Computed values

At the PET-MAD-S 1.6 (machine-learned potential) level, CaInGaTe<sub>2</sub>S<sub>2</sub> [P1] shows a compression modulus of 22 GPa.
According to hybrid DFT (HSE06), LiSrZnF<sub>6</sub> (lithium strontium zinc fluoride) [P312] (+0.75% biaxial strain in the (0001) plane) has a volume of 14 Å³/atom.
At the r2SCAN+D3(BJ) level, AgCu<sub>2</sub>SbTe<sub>4</sub> [I-42m] (-0.75% biaxial strain in the (110) plane) shows a volume of 29 Å³/atom.
At the HSE06+D3(BJ) level, TaPdTe3S [P3m1] shows a theoretical E<sub>gap</sub> of 0.0 eV.
At the hybrid DFT (HSE06) level, Mo<sub>2</sub>TiS<sub>3</sub>Se<sub>3</sub> [P3m1] shows a theoretical E<sub>gap</sub> of 0.0 eV.
According to DFT (r2SCAN), CGe<sub>7</sub> [P3m1] has a formation enthalpy of 0.3 eV atom⁻¹.
At the MACE-MPA-0 (machine-learned potential) level, Li2BaTe2 [I4/mmm] shows a shear modulus (VRH average) of 15.53 GPa, a Hill-averaged Young's modulus of 38.86 GPa, a second-order elastic constant C<sub>11</sub> of 62.86 GPa, a second-order elastic constant C<sub>12</sub> of 7.94 GPa, a second-order elastic constant C<sub>13</sub> of 11.94 GPa and a second-order elastic constant C<sub>33</sub> of 46.11 GPa.
At the DFT (r2SCAN) level, Zr5Ga [Cmmm] (remark: doubtful: the average over energy may be far from the value at the Fermi level itself, and can even change the other way) shows a near-Fermi-level density of states (DOS, window half-width ≈ 0.2 eV) of 1.027 states/eV per atom.
According to BLYP, KLi<sub>2</sub>As (potassium lithium arsenide) [R3m] has a shear modulus (VRH average) of 11.12 GPa, a Hill-averaged Young's modulus of 28.03 GPa, a second-order elastic constant C<sub>11</sub> of 57.05 GPa, a second-order elastic constant C<sub>12</sub> of 10.20 GPa and a second-order elastic constant C<sub>13</sub> of 0.60 GPa.
At the DFT (r2SCAN) level, MgCo<sub>2</sub>B<sub>2</sub> (magnesium cobalt boride) [I4/mmm] shows a near-Fermi-level density of states (DOS, window half-width ≈ 0.2 eV) of 0.230 states/eV per atom, a Drude plasma energy ħω_p averaged over directions of 3.270 eV, a free-carrier plasma energy in the ab plane of 3.654 eV, an intraband plasma frequency ω<sub>p</sub> (E ∥ c) of 2.319 eV, a directionally averaged resistivity–mean free path product of 21.01 10⁻¹⁶ Ω m² and a ρλ perpendicular to the c-axis of 16.95 10⁻¹⁶ Ω m².
According to PET-OMAD-S (machine-learned potential), Al2BSb3 [I-4m2] has a compression modulus of 62 GPa.
At the DFT (LDA) level, CdSn4O5 [I-4m2] (remark: doubtful: it includes the strain energy of another functional's geometry) shows a formation enthalpy of -1.1 eV atom⁻¹.
At the DFT-PBEsol level, Sc<sub>2</sub>AlN<sub>3</sub> (scandium aluminum nitride) [Immm] (at 5 GPa) shows a unit-cell parameter a of 3.040 Å, a cell length b of 4.384 Å, a lattice parameter c of 9.095 Å, a mass per unit volume of 4.354 g/cm³, an average nearest-neighbor distance of 2.112 Å and a minimum distance from N to its nearest neighbors of 2.077 Å.
According to optB86b-vdW, Ti<sub>8</sub>LiPtCu<sub>2</sub> intermetallic [C2/m] (remark: doubtful: it includes the strain energy of another functional's geometry) has an energy relative to the composition-weighted average of Ti<sub>4</sub>LiCu and Ti<sub>4</sub>PtCu in their Cmmm forms of 1.303 meV per atom.
According to DFT-PBEsol, Ga<sub>2</sub>NAs [P3m1] (+1% biaxial strain in the (0001) plane) has a theoretical E<sub>gap</sub> of 0.0 eV.
At the revTPSS level, Sr<sub>2</sub>BeSb<sub>2</sub> (strontium beryllium antimonide) [Cmc2<sub>1</sub>] (remark: doubtful: it includes the strain energy of another functional's geometry) shows a formation enthalpy of -0.7 eV atom⁻¹.
According to DFT-PBEsol, Ag<sub>2</sub>Mg<sub>2</sub>In<sub>2</sub>TeSe<sub>5</sub> [P1] has a formation enthalpy of -0.6 eV atom⁻¹.
According to DFT (r2SCAN), Ti<sub>3</sub>Zr intermetallic [Pmm2] has a formation enthalpy of 0.1 eV atom⁻¹.
At the PET-OMat-S+D3(BJ) (machine-learned potential) level, CsKBe<sub>2</sub>Br<sub>6</sub> (cesium potassium beryllium bromide) [Cm] shows a v<sub>t</sub> (polycrystal) of 1.357 km/s and a Θ<sub>D</sub> (elastic) of 143.4 K.
According to BEEF-vdW, Ti<sub>3</sub>GaC (titanium gallium carbide) [Pm-3m] has a near-Fermi-level density of states (DOS, window half-width ≈ 0.4 eV) of 0.704 states/eV per atom.
At the HSE12s level, TaSi (tantalum silicide) [I4<sub>1</sub>md] shows a lowest optical phonon frequency at Γ (imaginary shown as negative) of 98.92 cm^-1.
According to DFT (LDA), V<sub>4</sub>GaGe (vanadium gallium germanide) [P4/mmm] has a theoretical E<sub>gap</sub> of 0.0 eV.
At the mBJ level, Na2YBiTe4 [P2/m] (remark: doubtful) shows an effective mass of electrons of 0.27 m₀.
According to hybrid DFT (HSE06), ZrCu2Hg [Fm-3m] (on the lattice of ZrCu2Zn) (remark: without LO-TO splitting) has a highest phonon wavenumber at q = 0 (without LO–TO splitting) of 232 cm^-1.